DFT results

DFT (PBEsol) predicts that neutral Pt$_\text{Al}$ (10-fold site) in PtCuAl$_{4}$ (space group R-3m, #166) (24-atom supercell, elemental reference states) (remark: doubtful: a label or description may not fit the structure that was computed) has a formation enthalpy of -0.10 eV. DFT (r2SCAN) predicts that neutral V$_\text{O}$ (next to 1 Sn and 1 Ti) in Ba$_{2}$SnTiO$_{6}$ (space group Amm2, #38) (30-atom supercell, elemental reference states) (remark: doubtful: it includes the strain energy of another functional's geometry) has a formation enthalpy of 4.50 eV.